Simulation summary

We ran r2SCAN+rVV10 on a Ta₂Ni(101) (I4/mcm)/Sb₂S₃(101) (Pnma) junction (remark: this method failed a lab check: work of separation) and found that its work of separation is 3.29 J/m².
When a MgSb₂O₆(100) (P4₂/mnm)/KAs(001) (P2₁2₁2₁) junction is calculated with r2SCAN+rVV10, the work of separation is 0.89 J/m², the shortest distance across is 2.43 Å and the interface dipole is 4.27 eV.
When a CdSe(101̄0) (P6₃mc)/Al₂O₃(0001) (R3̄c) junction is calculated with r2SCAN+rVV10, the work of separation is 0.93 J/m², the shortest distance across is 2.31 Å and the interface dipole is 1.80 eV.
When Ag(111) on Sc₂Si₂O₇(110) is calculated with r2SCAN+rVV10 (remark: this method failed a lab check: a work of adhesion's change between two substrates), the work of separation is 0.62 J/m², the work of adhesion (at most twice the metal's surface energy) is 0.62 J/m² and the contact angle is 120 degrees.